the surface reaction Mo(NH)I<sub>3</sub>(ads) → Mo(NH)I<sub>2</sub>(ads) + I(ads) on the Mo/N-terminated (001) plane of β-Mo<sub>2</sub>N was studied in optB88-vdW//rev-vdW-DF2 (remark: the same calculation in rev-vdW-DF2 missed its lab check; the program warned about an electronic state), where its activation energy from the adsorbed reactant equals 0.01 eV.